## NiCo2Ge2 in P4/mbm
GAM results
ΔEf: -0.19 eV/atom

## Fe2Rh3Pt2 in C2/m, same cell size and shape as Ir2Rh3Pt2
PBEsol+DMFT results
largest screened d-shell local moment in the paramagnetic phase: 2.746 Bohr magnetons
maximum equal-time d-shell moment: 2.946 Bohr magnetons

## ordered Mg0.4Hg0.6Te in I-4m2, +1.6% biaxial strain parallel to (001), zero out-of-plane strain
hybrid DFT (HSE06) results
theoretical smallest valence-to-conduction band gap at the same k-point: 0.960 eV
ΔE vs. the undeformed cell: 4.537 meV/atom
mean in-plane stress σ∥ (positive = tensile): 1.271 GPa

## ordered Zr0.2Ti0.8S2 in P-3m1
r²SCAN-L results
theoretical band-gap energy: 0.27 eV